## rock-salt SnSe (Fm-3m), (001) surface, 12.0 Å film
PBEsol results
remark: doubtful: it includes the strain energy of another functional's geometry
surface energy: 0.19 J/m²

## WP (P-6m2), (11-20) surface, 9.6 Å film
PW91 results
remark: doubtful: it includes the strain energy of another functional's geometry
surface energy: 2.28 J/m²

## orthorhombic Ge2NiZnZr2(010) surface (Immm, orthorhombic), slab thickness = 7.7 Å
SevenNet-l3i5 (machine-learned potential) results
surface energy: 1.53 J/m²

## trigonal CuInNi(11-20) surface (P3m1, trigonal), slab thickness = 8.4 Å
LDA results
surface energy: 1.32 J/m²

## Ni2In3 (P-3m1), (0001) surface, 16.1 Å film
PET-OMAD-S (machine-learned potential) results
surface energy: 1.19 J/m²

## trigonal N3VZr2(10-10) surface (P-3m1, trigonal), slab thickness = 10.9 Å
PET-OMat-S (machine-learned potential) results
surface energy: 2.13 J/m²

## tetragonal AlN3Sc2(001) surface (I4/mmm, tetragonal), slab thickness = 13.0 Å
PBEsol results
surface energy: 1.06 J/m²

## cubic Ag2CdLi(110) surface (Fm-3m, cubic), slab thickness = 4.6 Å
PBEsol+D3(BJ) results
remark: doubtful: it includes the strain energy of another functional's geometry
surface energy: 1.29 J/m²